When PtSr2P3 (Fmmm) is calculated with hybrid DFT (HSE06), the calculated band gap Eg is 0.0 eV.